First-principles data

We ran r2SCAN on monoclinic Ti2Ag3 (C2/m) and found that its avg. NN distance at the Ag site (12 neighbors) is 2.897 Å.

When monoclinic TiRhAg (C2/c) is calculated with r2SCAN, the avg. NN distance at the Ag site (12 neighbors) is 2.823 Å.